First-principles data

With DFT-PBEsol, we obtain for hexagonal PrNiZn in P-62m, #189 a unit-cell edge length a of 6.728 Å and a c-axis lattice parameter of 3.974 Å.
Calculations on a substitutional Co impurity at the Fe site (Co_Fe) (8-fold site) in tetragonal Ti3VFe4 in P4/mmm, #123 (1 out of 16) with DFT-r2SCAN (remark: doubtful) yield a unit-cell edge length a of 2.980 Å, a c-axis lattice parameter of 11.96 Å, an average nearest-neighbor distance at the 8-coordinate dopant site of 2.588 Å and a change in cell volume per atom of -0.277 %.